acetic acid-assisted cleavage of the Si-Si bond in the Si model cluster Si(SiH3)(OH)2-SiH3 by HF in water, 3 further explicit waters, etchant at 1 mol/L, its parts already together, associative path / ωB97M-V/SMD//B3LYP-D4 (remark: this method missed its lab check) / Gibbs free energy barrier at 25 °C (largest rise from the reactants or any preceding minimum) 66.8 kJ mol⁻¹ / log10 of the reaction rate per bond in 1/s from the Eyring equation at 25 °C with the preassociated etchant complex at 1 M 1.1
HF2⁻-induced splitting of Zr(OH)2F-OZr(OH)3 (ZrO2 model cluster) at its Zr–O bond under aqueous conditions, 3 further explicit waters, etchant at 1 mol/L, a path on which the metal first binds the new group / r2SCAN-D4/SMD//B3LYP-D4 (remark: this method missed its lab check; the metal has fewer neighbors than in many solids, so may react far more easily than its film; the metal may hold too few waters; ωB97M-V's barriers on metals are below measured ones; forms with a further bridge, which can be much lower, were left out) / Gibbs free energy barrier at 25 °C (largest rise from the reactants or any preceding minimum) 52.7 kJ mol⁻¹ / common logarithm of the transition-state theory (TST) rate per bond per second in 1 molar etchant at 25 °C 3.6
Si–O bond cleavage in Si(OH)3-OSiH3 (SiO2 cluster model) by two HF molecules in aqueous solution, 3 further explicit waters, etchant at 1 mol/L, its parts already together, associative path / LC-ωPBE-D3(BJ)/SMD//B3LYP-D4 (remark: this method missed its lab check) / Gibbs free energy barrier at 25 °C (largest rise from the reactants or any preceding minimum) 62.2 kJ mol⁻¹ / log10 of the reaction rate per bond in 1/s from the Eyring equation at 25 °C with the preassociated etchant complex at 1 M 1.9
Si-H bond breaking by aqueous HF2⁻ etchant on silicon (SiH(SiH3)2-H cluster model), no further explicit waters, etchant at 1 mol/L, associative path / PBE0-D3(BJ)/SMD//B3LYP-D4 (remark: this method missed its lab check; with so few waters the separated reactants lie too high, so the etchant seems too reactive) / Gibbs free energy barrier at 25 °C (largest rise from the reactants or any preceding minimum) 83.4 kJ mol⁻¹ / common logarithm of the transition-state theory (TST) rate per bond per second in 1 molar etchant at 25 °C -1.8
aqueous Ge-O scission with H3PO4 as the etching species (Ge(OH)3-OGeH3 cluster for GeO2), 3 further explicit waters, etchant at 1 mol/L, associative path / PBE0-D3(BJ)/SMD//B3LYP-D4 (remark: this method missed its lab check) / Gibbs free energy barrier at 25 °C (largest rise from the reactants or any preceding minimum) 35.4 kJ mol⁻¹ / common logarithm of the transition-state theory (TST) rate per bond per second in 1 molar etchant at 25 °C 6.6
the aqueous cleavage of the Ga-O bond of GaF2(H2O)-OGa(OH)2(H2O) (a cluster model of Ga2O3) by HF, 3 further explicit waters, etchant at 1 mol/L, a path on which the metal first binds the new group / ωB97M-V/SMD//B3LYP-D4 (remark: this method missed its lab check; the metal has fewer neighbors than in many solids, so may react far more easily than its film; the metal may hold too few waters; ωB97M-V's barriers on metals are below measured ones; forms with a further bridge, which can be much lower, were left out) / Gibbs free energy barrier at 25 °C (largest rise from the reactants or any preceding minimum) 20.7 kJ mol⁻¹ / common logarithm of the transition-state theory (TST) rate per bond per second in 1 molar etchant at 25 °C 9.2
the aqueous cleavage of the Si-O bond of Si(CH3)3-OSiH3 (a cluster model of a low-k organosilicate) by water (helped by H3PO4), 3 further explicit waters, etchant at 1 mol/L, direct path with no adduct / ωB97M-V/SMD//B3LYP-D4 (remark: this method missed its lab check) / Gibbs free energy barrier at 25 °C (largest rise from the reactants or any preceding minimum) 99.6 kJ mol⁻¹ / common logarithm of the transition-state theory (TST) rate per bond per second in 1 molar etchant at 25 °C -4.7 / Eyring log(k2/M⁻¹ s⁻¹) per bond at 25 °C and infinite dilution -4.7
wet-chemical oxidation of the Ge-H bond in Ge(GeH3)F2-H (cluster model for Ge) with an aqueous H2O2 solution, 3 further explicit waters, etchant at 1 mol/L, multistep oxidation / r2SCAN-D4/SMD//B3LYP-D4 (remark: this method missed its lab check; ωB97M-V's barriers for Ge and SiGe are far above those from measured etch rates) / Gibbs free energy barrier at 25 °C (largest rise from the reactants or any preceding minimum) 87.5 kJ mol⁻¹ / common logarithm of the transition-state theory (TST) rate per bond per second in 1 molar etchant at 25 °C -2.5
the aqueous cleavage of the Si-O bond of Si(OH)2F-OSiH3 (a cluster model of SiO2) by H2PO4⁻, 3 further explicit waters, etchant at 1 mol/L, associative path / ωB97M-V/SMD//B3LYP-D4 (remark: this method missed its lab check) / Gibbs free energy barrier at 25 °C (largest rise from the reactants or any preceding minimum) 44.4 kJ mol⁻¹ / common logarithm of the transition-state theory (TST) rate per bond per second in 1 molar etchant at 25 °C 5.0 / Eyring log(k2/M⁻¹ s⁻¹) per bond at 25 °C and infinite dilution 5.0
aqueous cleavage of the Si-N bond of Si(OPO(OH)2)(OH)2-NHSiH3 (a cluster model of nitride in phosphoric acid) by F⁻, 3 further explicit waters, etchant at 1 mol/L, associative path / LC-ωPBE-D3(BJ)/SMD//B3LYP-D4 (remark: this method missed its lab check; ωB97M-V's Si-N barriers are far below those from measured etch rates) / Gibbs free energy barrier at 25 °C (largest rise from the reactants or any preceding minimum) 33.0 kJ mol⁻¹ / common logarithm of the transition-state theory (TST) rate per bond per second in 1 molar etchant at 25 °C 7.0
the aqueous cleavage of the Si-O bond of SiF2-O in the ring SiF2O(SiH2O)2 (a cluster model of strained SiO2) by HF2⁻, 3 further explicit waters, etchant at 1 mol/L, associative path / LC-ωPBE-D3(BJ)/SMD//B3LYP-D4 (remark: this method missed its lab check) / Gibbs free energy barrier at 25 °C (largest rise from the reactants or any preceding minimum) 25.8 kJ mol⁻¹ / common logarithm of the transition-state theory (TST) rate per bond per second in 1 molar etchant at 25 °C 8.3
aqueous-phase hydrolysis of the Si-O linkage by H3O⁺ in the Si(OH)2F-OSiH3 cluster representing SiO2, 1 further explicit water, etchant at 1 mol/L, associative path / ωB97M-V/C-PCM//B3LYP-D4 (remark: this method missed its lab check; a structure keeps a stray imaginary mode; with so few waters the separated reactants lie too high, so the etchant seems too reactive) / Gibbs free energy barrier at 25 °C (largest rise from the reactants or any preceding minimum) 78.1 kJ mol⁻¹ / common logarithm of the transition-state theory (TST) rate per bond per second in 1 molar etchant at 25 °C -0.9
rupture of the Si–N linkage upon OH⁻ attack on Si(NH2)2(OH)–NHSiH3 (a molecular model of silicon nitride) in aqueous media, 3 further explicit waters, etchant at 1 mol/L, associative path / r2SCAN-D4/SMD//B3LYP-D4 (remark: this method missed its lab check; ωB97M-V's Si-N barriers are far below those from measured etch rates) / Gibbs free energy barrier at 25 °C (largest rise from the reactants or any preceding minimum) 58.0 kJ mol⁻¹ / common logarithm of the transition-state theory (TST) rate per bond per second in 1 molar etchant at 25 °C 2.6
the aqueous cleavage of the Si-O bond of Si(OH)3-OSi(OH)F2 (a cluster model of SiO2) by OH⁻, 3 further explicit waters, etchant at 1 mol/L, associative path / PBE0-D3(BJ)/SMD//B3LYP-D4 (remark: this method missed its lab check) / Gibbs free energy barrier at 25 °C (largest rise from the reactants or any preceding minimum) 67.8 kJ mol⁻¹ / common logarithm of the transition-state theory (TST) rate per bond per second in 1 molar etchant at 25 °C 0.9
aqueous cleavage of the Si-As bond of SiH2(OH)-AsH2 (a cluster model of arsenic-doped silicon) by OH⁻, 3 further explicit waters, etchant at 1 mol/L, associative path / ωB97M-V/SMD//B3LYP-D4 (remark: this method missed its lab check) / Gibbs free energy barrier at 25 °C (largest rise from the reactants or any preceding minimum) 52.3 kJ mol⁻¹ / common logarithm of the transition-state theory (TST) rate per bond per second in 1 molar etchant at 25 °C 3.6 / Eyring log(k2/M⁻¹ s⁻¹) per bond at 25 °C and infinite dilution 5.7
hydrolysis of WO2(OH)–OWO2OH (a cluster mimicking WO3) at the W–O bond promoted by NH3(aq), 3 further explicit waters, etchant at 1 mol/L, hydrolysis / ωB97M-V/C-PCM//B3LYP-D4 (remark: this method missed its lab check; the metal has fewer neighbors than in many solids, so may react far more easily than its film; the metal may hold too few waters; ωB97M-V's barriers on metals are below measured ones; forms with a further bridge, which can be much lower, were left out) / Gibbs free energy barrier at 25 °C (largest rise from the reactants or any preceding minimum) 61.0 kJ mol⁻¹ / common logarithm of the transition-state theory (TST) rate per bond per second in 1 molar etchant at 25 °C 2.1
aqueous reaction in which H2O2 combined with HF oxidizes the silicon–silicon bond of Si(SiH3)(OH)2-SiH3 (a molecular model of silicon), 3 further explicit waters, etchant at 1 mol/L, its parts already together, multistep oxidation / PBE0-D3(BJ)/SMD//B3LYP-D4 (remark: this method missed its lab check) / Gibbs free energy barrier at 25 °C (largest rise from the reactants or any preceding minimum) 74.0 kJ mol⁻¹ / log10 of the reaction rate per bond in 1/s from the Eyring equation at 25 °C with the preassociated etchant complex at 1 M -0.2
H3PO4-mediated aqueous Si–O bond hydrolysis in the Si(NH2)3-OSiH3 cluster model of SiO_xN_y, 3 further explicit waters, etchant at 1 mol/L, an alternative to the lowest path found, associative path / LC-ωPBE-D3(BJ)/SMD//B3LYP-D4 (remark: this method missed its lab check) / Gibbs free energy barrier at 25 °C (largest rise from the reactants or any preceding minimum) 102.1 kJ mol⁻¹
the aqueous cleavage of the Ge-Ge bond of Ge(GeH3)(OH)2-GeH3 (a cluster model of germanium) by water (helped by HF), 3 further explicit waters, etchant at 1 mol/L, direct path with no adduct / ωB97M-V/C-PCM//B3LYP-D4 (remark: this method missed its lab check; ωB97M-V's barriers for Ge and SiGe are far above those from measured etch rates) / Gibbs free energy barrier at 25 °C (largest rise from the reactants or any preceding minimum) 166.5 kJ mol⁻¹ / common logarithm of the transition-state theory (TST) rate per bond per second in 1 molar etchant at 25 °C -16.4
Si–O bond cleavage in Si(OH)3-OSi(OH)3 (a cluster model of SiO2) by F⁻ in aqueous solution, 1 further explicit water, etchant at 1 mol/L, associative path / LC-ωPBE-D3(BJ)/SMD//B3LYP-D4 (remark: this method missed its lab check; with so few waters the separated reactants lie too high, so the etchant seems too reactive) / Gibbs free energy barrier at 25 °C (largest rise from the reactants or any preceding minimum) 52.0 kJ mol⁻¹ / common logarithm of the transition-state theory (TST) rate per bond per second in 1 molar etchant at 25 °C 3.7
Ge–Ge scission by F⁻ in aqueous media (germanium modeled as the Ge(GeH3)(OH)2–GeH3 cluster), 3 further explicit waters, etchant at 1 mol/L, direct path with no adduct / ωB97M-V/SMD//B3LYP-D4 (remark: this method missed its lab check; ωB97M-V's barriers for Ge and SiGe are far above those from measured etch rates) / Gibbs free energy barrier at 25 °C (largest rise from the reactants or any preceding minimum) 117.9 kJ mol⁻¹ / common logarithm of the transition-state theory (TST) rate per bond per second in 1 molar etchant at 25 °C -7.9 / Eyring log(k2/M⁻¹ s⁻¹) per bond at 25 °C and infinite dilution -7.9
aqueous cleavage of the Si-O bond of Si(OH)2-O in the ring Si(OH)2O(SiH2O)4 (a cluster model of SiO2) by water, 3 further explicit waters, in pure water, associative path / PBE0-D3(BJ)/SMD//B3LYP-D4 (remark: this method missed its lab check) / Gibbs free energy barrier at 25 °C (largest rise from the reactants or any preceding minimum) 77.6 kJ mol⁻¹ / log10 of the reaction rate per bond in 1/s from the Eyring equation for pure water at 25 °C -0.8
cleavage of the Ge–H bond in the germanium cluster model Ge(GeH3)2(OH)–H by HF in aqueous solution, 3 further explicit waters, etchant at 1 mol/L, direct path with no adduct / r2SCAN-D4/SMD//B3LYP-D4 (remark: this method missed its lab check; ωB97M-V's barriers for Ge and SiGe are far above those from measured etch rates) / Gibbs free energy barrier at 25 °C (largest rise from the reactants or any preceding minimum) 102.8 kJ mol⁻¹ / common logarithm of the transition-state theory (TST) rate per bond per second in 1 molar etchant at 25 °C -5.2
aqueous cleavage of the B-O bond of B(OH)2-OSi(OH)3 (a cluster model of borosilicate glass) by OH⁻ with N(CH3)4⁺, 3 further explicit waters, etchant at 1 mol/L, its parts already together, associative path / r2SCAN-D4/SMD//B3LYP-D4 (remark: this method missed its lab check) / Gibbs free energy barrier at 25 °C (largest rise from the reactants or any preceding minimum) 34.7 kJ mol⁻¹ / log10 of the reaction rate per bond in 1/s from the Eyring equation at 25 °C with the preassociated etchant complex at 1 M 6.7